Computed values

## BaₓSr₁₋ₓTiO₃ (x = 0.5)–Ba₀.₅Ca₀.₅Hf₀.₇₅Ge₀.₂₅O₃ heterointerface, (001) orientation, at the in-plane lattice constant of SrHf₀.₂₅Ti₀.₇₅O₃
a dielectric-dependent hybrid + spin-orbit coupling results
remark: this method failed a lab check: barrier for electrons
conduction band lineup (second layer measured from the first layer): 2.341 eV

## TaC(100)/monolayer SnSe junction
r2SCAN+rVV10 results
remark: the sheet didn't stay whole
unrelaxed work of separation W_sep: 0.811 J m-2
height of the monolayer above the substrate surface: 2.93 Å
contact work function: 3.628 eV
vacuum level (VL) shift due to the added sheet: 0.086 eV

## NiB on CdTe(110)
r2SCAN with HSE06 band edges results
remark: this method failed its lab check
n-type Schottky barrier: 0.10 eV
p-type Schottky barrier: 1.15 eV

## Fm-3m La(100) on Pbam Bi2Al4O9(010)
r2SCAN+rVV10 results
shortest interatomic distance across the interface: 2.21 Å
interface dipole Δ: 0.26 eV